the reaction Mo(CH3C(CH2)(CH3)N)* → Mo* + CH3C(CH2)(CH3)N* on Si-terminated tetragonal MoSi2(112) was studied in rev-vdW-DF2 (remark: this method missed its lab check; no saddle, and the path may rise further), where its forward barrier on the proposed reaction coordinate, measured from the adsorbed reactant equals 0.88 eV.
Within r²SCAN, one impact of a neutral 35 eV Ar atom on bare monoclinic HfO₂(1̄11) slab (incident along the normal, aimed at a point 0.1 Å from the middle of the widest gap between the top atoms, on a line that passes 0.30 Å from O 2.0 Å below the top and 1.78 Å from Hf 1.5 Å below the top, slab at 0 K) (remark: not checked against measurements; one trajectory, not a mean) is found to have a net energy change of the relaxed slab plus any departed species at rest, relative to the pristine slab and the free projectile of 2.73 eV.
Within RPBE, alpha′-Ag₃In (remark: not checked against measurements) is found to have an electron-phonon coupling constant λ of 0.408, an electron–phonon transport coupling parameter of 0.397 and an ω_ln (log-averaged phonon frequency) of 7.45 meV.
Zr(NEtMe)4 adsorbed on bare cubic TaN(100), distorted (coverage 0.65 per nm², intact) was studied in vdW-DF2 (remark: the thin slab distorts; the surface is metastable, as it has a lower form), where its shortest bond from adsorbate Zr to surface N equals 2.13 angstrom.
Within optB86b-vdW, a 4-layer stack of GaS in AbbA BccB AbbA BccB stacking (stacking order: bottom → top, anions: uppercase) (remark: not checked against measurements) is found to have a van der Waals gap between the facing atomic planes of layers 1 and 2 from the bottom of 3.116 angstrom, a van der Waals gap between the facing atomic planes of layers 2 and 3 from the bottom of 3.113 angstrom and a van der Waals gap between the facing atomic planes of layers 3 and 4 from the bottom of 3.117 angstrom.
Within r²SCAN-D4//PBE0-D3(BJ), the gas-phase reaction GeMe3(NHEt) → GeMe3 + NHEt (remark: not checked against measurements) is found to have a bond-breaking enthalpy at 298 K of 314.4 kJ/mol.
A surface O atom (bonded to Si, and to Hf of the adsorbate; 0.3 Å below the adsorbate-free surface's top heavy atom) beside the adsorbed product of the step O-Hf(C5H5)(NMe2)2* + H → O-Hf(C5H5)(NMe2)* + HNMe2 (earlier: HfCp(NMe2)3 binds at O-H and loses NMe2 as HNMe2) on hydroxylated α-cristobalite SiO₂(101) (single silanols, 4.9 OH/nm²) (0.61 nm⁻² coverage) was studied in PBEsol ΔSCF on r²SCAN+rVV10 geometries (remark: its lab check passed, but had no case like this; the product may have lower forms), where its O 1s binding energy (referenced to the vacuum level of the adsorbate-free surface, calibrated to one measured line) equals 536.52 eV and its XPS chemical shift of O 1s from the substrate component equals -1.42 eV.
A nearest-neighbor V_O–V_O pair in alpha-quartz germanium dioxide (charge -1, spin 1/2, about C2 symmetry, nucleus: Ge with 3 O at 1.80 to 1.82 Å, 2.74 Å from the atom with the most spin, mean of 2 alike) was studied in r²SCAN on HSE06 geometries, where its ⁷³Ge NQCC (eQV_zz/h) equals 47.2 MHz and its spin density integrated over the atom's Voronoi cell equals 0.192 electrons.
Within PBE0-D3(BJ) on r²SCAN+rVV10 geometries, the reaction Si-H + NH3 → Si-NH2 + H2 of one molecule with one Si-H bond in a-SiCN:H (21 at.% H, Si₄₆N₃₂C₂₆H₂₈) (mean from a sample of 3 typical bonds) (remark: the same calculation in r2SCAN+rVV10 missed its lab check on reaction energies; the glass is a bond-switching model; this glass's gap and easiest reactions may be those of defects) is found to have an overall reaction energy from the separated molecule and glass to the reacted glass and gaseous by-product (negative if exothermic) of 0.00 eV.
Within RPBE//rev-vdW-DF2, CCN(a) → CN(a) + C(a), NiSi₂(111), Si termination is found to have an activation energy from the adsorbed reactant of 1.82 eV.
CaSi₂ (calcium disilicide) (R3̄m) (exactly stoichiometric) was studied in PBEsol + transition-state theory with r²SCAN vibrations (remark: the same calculation in r2SCAN missed its lab check on diffusion in compounds; a lower path may exist), where its diffusion activation energy Q of Ca in the c direction at 300 °C (net atomic transport, not tracer) equals 5.35 eV, its lg D of Ca parallel to c at 100 °C, mass-transport diffusivity rather than tracer diffusivity, D in cm² s⁻¹ equals -69.5, its lg D of Ca parallel to c at 300 °C, mass-transport diffusivity rather than tracer diffusivity, D in cm² s⁻¹ equals -44.2 and its lg D of Ca parallel to c at 400 °C, mass-transport diffusivity rather than tracer diffusivity, D in cm² s⁻¹ equals -37.2.
Within rev-vdW-DF2, solid Zn2(S2CNEt2)2(Et)2 (crystalline molecular solid, P21/c symmetry, primitive-cell Z = 2) is found to have a mass density of 1.546 g/cm3, a length of the unique-axis lattice vector of 9.670 angstrom and a lowest Γ-point optical phonon wavenumber of 18 cm-1.
Interstitial O in TiSi2 (Fddd) (under 1 bar of O2, if no compound forms) was studied in r²SCAN+rVV10 on rescaled r²SCAN geometries (remark: not checked against measurements; beyond the dilute limit, so only a formal value), where its log₁₀ solubility of O (O/host atomic ratio) at 100 °C equals 10.5, its log₁₀ solubility of O (O/host atomic ratio) at 400 °C equals 3.8 and its log₁₀ solubility of O (O/host atomic ratio) at 800 °C equals 0.8.
Within LAK on r²SCAN geometries, diamond-structure Si (Fd-3m) in which In replaces 0.463% of the atoms (N_In = 2.3×10²⁰ cm⁻³) (neutral dopants on a regular lattice, r2SCAN cell of the dopant-free crystal, SOC off) (remark: the same calculation in HSE06 missed its lab check; the mass is rough, as the band is strongly mixed) is found to have a m*_h,opt of 0.406 m0 and an unscreened free-carrier plasma energy of 0.883 eV.
Within LAK on r²SCAN geometries, hexagonal ZnO (P63mc) in which Si substitutes for 2.08% of the Zn (dopant concentration 8.8×10²⁰ cm⁻³) (neutral dopants on a regular lattice, r2SCAN cell of the dopant-free crystal, SOC off) (remark: not checked against measurements) is found to have an E_F − E_CBM of the pure host at equal electron concentration with a homogeneous compensating background charge of 1.442 eV.
Within DD-PBE0 on HSE06 geometries, Hf on In's site next to a vacancy of Ga in InGaZnO4 (P2/m) (Ga and Zn ordered in rows, charge -1, spin 1/2, on the In site with 6 O at a mean 2.19 Å, about C1 symmetry, nucleus: In with 6 O at 2.13 to 2.22 Å, 4.87 Å from the atom with the most spin) (remark: the isotropic part lacks core polarization) is found to have a ¹¹⁵In isotropic hyperfine constant of -4.08 MHz and an axial hyperfine parameter b for indium-115 (with A∥ = a + 2b) of 0.27 MHz.
The reaction P=O + NH3 → P(NH2)-OH of one molecule with one P=O bond in glassy phosphosilicate network of composition Si₃₂P₄O₇₄ with 0.125 P atoms per Si (one site chosen for a low-lying TS, bond length 1.45 Å, attacked P neighbors: 4 O, double-bond O neighbors: 1 P) was studied in transition-state theory on r²SCAN+rVV10 (remark: not checked against measurements; the glass is a bond-switching model; other bonds change too; includes the molecule's move from another atom, where it may react more easily; no tunnelling or back reaction), where its log10(A/s⁻¹) at 25 °C (ZPE term included in A) equals 16.0, its log10 of the reaction rate constant k in s⁻¹ at 400 °C, starting from the molecular precursor state beside the bond equals 2.6, its log10(A/s⁻¹) at 400 °C (ZPE term included in A) equals 14.7, its log10 of the reaction rate constant k in s⁻¹ at 900 °C, starting from the molecular precursor state beside the bond equals 7.4 and its log10(A/s⁻¹) at 900 °C (ZPE term included in A) equals 14.3.
Within B2GP-PLYP-D3(BJ)//ωB97X-D3(BJ), gas-phase negative ion formation via e⁻ + SiFClI → SiFCl + I⁻ (remark: not checked against measurements) is found to have a thermodynamic energy threshold E_thr at 0 K of -1.58 eV.
an MFM capacitor at 0 V (ferroelectric: tetragonal P4mm PbTiO₃ (001), both electrodes: Pt (001)) (13 cation planes thick, ending in TiO2, fcc Pt strained to fit the film, abrupt single-domain model) was studied in LDA on r²SCAN+rVV10 geometries (remark: not checked against measurements; a band edge is near the Fermi level in r2SCAN+rVV10, so carriers may spill into the film), where its out-of-plane electric field in the film (negative when opposite to the polarization) equals -2.1 MV/cm.
a non-crystalline RuO₂ skin on Ru(0001) carrying 3.8 OH groups per nm² (native oxide of ruthenium, modelled) (1.57 nm² of surface per supercell) was studied in r²SCAN+rVV10 (remark: a structure isn't fully relaxed; one patch of a glass that a learned potential made; the reference surface relaxed to a lower form), where its E_vac − E_F equals 5.43 eV.
Within rev-vdW-DF2 on r²SCAN+rVV10 geometries, the reaction Al-O + H2 → Al-H + H-O of one molecule with one Al-O bond in Al₂O₃ in the amorphous state (attack on Al bonded to 5 O, cleaving one typical 1.78 Å bond to O that links 3 Al, at 129° and 136° to that bond) (remark: not checked against measurements; a learned potential made the glass; the search is unsure in glasses with a metal) is found to have an energy of the pre-reaction complex relative to the gas-phase molecule and the bare glass of 0.31 eV.
interstitial C at the asymmetric 35.4° grain boundary (1 -4 1)/(-11 -4 5) (Σ27) in fcc Rh (site ranked 2 of 129 from the most stable by a learned potential, 1.09 solute atoms per nm²) was studied in LAK + Landauer transport (remark: the same calculation in r2SCAN missed its lab check on pure metals' clean boundaries), where its RA_doped − RA_clean equals 0.009 fΩ m², its areal resistance equals 0.441 fΩ m², its mean electron reflection probability for incidence from the (1 4̄ 1) grain equals 51.4 %, its mean electron reflection probability for incidence from the (1̄1 4̄ 5) grain equals 51.0 % and its ballistic Landauer conductance per unit area equals 1.160 ×10¹⁵ S/m².
Rh_Si in diamond cubic silicon (charge 0, spin 1/2, about C3v symmetry, nucleus: Si with 4 Si at 2.35 to 2.36 Å, 3.79 Å from the atom with the most spin, mean of 3 alike) was studied in HSE06 (remark: sensitive to the k-mesh; the isotropic part lacks core polarization), where its ²⁹Si A-tensor principal component of least magnitude equals -19.2 MHz, its ²⁹Si principal hyperfine coupling constant (intermediate in magnitude) equals -19.8 MHz and its silicon-29 hyperfine interaction along the principal axis of strongest coupling equals -30.1 MHz.
Within rev-vdW-DF2, MoOCl₃ on the (110) surface of molybdenum precovered with 5.3 oxygen atoms per nm² (slab area 1.12 × 10⁻¹⁴ cm² per cell) (remark: it may split as it lands) is found to have a nearest-neighbor distance from adsorbate Mo to surface Mo of 2.53 angstrom, a shortest Cl–Mo bond length between adsorbate and surface of 2.56 angstrom, a shortest O–Mo bond length between adsorbate and surface of 2.06 angstrom, a longest Mo–Cl bond in the adsorbed species of 2.44 angstrom and a Mo–O bond length in the adsorbate of 2.10 angstrom.